## CdSe4TeZn4 in R3m, #160, biaxially strained by +0.8% in the (11-20) plane
DFT-PBEsol results
remark: without LO-TO splitting
ω_max(Γ): 226 cm-1

## CGe3PbSi3 in Pmm2, #25
DFT-r2SCAN results
density of states N(E) averaged over approximately E_F ± 0.2 eV: 0.009 states/eV per atom

## Br4Cl2CsLiSn in C2, #5, biaxially strained by -3% in the (001) plane
PET-MAD-S 1.6 (machine-learned potential) results
energy relative to the unstrained structure: 5.493 meV/atom
direction-averaged in-plane stress σ_ip (positive for tension): -0.873 GPa

## LiCu2VSeS3 in Cm
PET-OMat-S (machine-learned potential) results
arithmetic mean of the Voigt and Reuss shear moduli: 13.89 GPa
aggregate Young's modulus Y (VRH): 35.37 GPa
largest normal-mode wavenumber at the simulation cell's Brillouin-zone center: 461.0 cm-1
energy relative to the composition-weighted average of LiCu2VSe4 and LiCu2VS4 in their P-42m forms: -2.723 meV/atom
Hill-averaged Poisson ratio: 0.273
polycrystalline longitudinal elastic wave velocity v_l: 3.630 km/s

## P6SiSn5 in Cm, #8
DFT-PBEsol results
remark: doubtful: it includes the strain energy of another functional's geometry
energy relative to the composition-weighted average of SnP and SiP in their R3m forms: 17.70 meV/atom

## In2Nb2NiPdZn2 in P-4m2, #115
BEEF-vdW results
enthalpy of formation: 0.02 eV per atom

## PtRuNi2Si2 in P4mm
PBEsol+DMFT results
maximum dynamically screened moment of a d shell in the paramagnetic state: 0.276 Bohr magnetons
largest instantaneous d-shell magnetic moment: 1.479 Bohr magnetons
quasiparticle mass enhancement: 1.310

## GaNbNi2 in P4/mmm, #123
vdW-DF-cx results
V/N: 13.0 Å³/atom

## GaHgITe in P3m1, #156
r2SCAN+D3(BJ) results
V/N: 33.3 Å³/atom

## AsGeSe in Pnna, #52, [010] axis strained by +2.25%, remaining dimensions unchanged
rVV10 results
computed band gap: 0.98 eV

## zinc(II) selenide (ZnSe) in R3m, #160, +2% equibiaxial strain in (0001), other strain components zero
mBJ results
computed band gap: 2.56 eV
measured: unstrained ZnSe (cubic, F-43m): band gap 2.8 eV

## BeCu2S4Si in I-42m, #121
PET-OMAD-S (machine-learned potential) results
directionally averaged lattice thermal conductivity κ_L at 300 K: 10.31 W/(m·K)
in-plane (⊥ c) lattice thermal conductivity at 300 K: 11.10 W/(m·K)
lattice contribution to the c-axis thermal conductivity at 300 K: 8.737 W/(m·K)
isotropic average of the lattice thermal conductivity tensor at 300 K in the absence of isotopic disorder: 10.44 W/(m·K)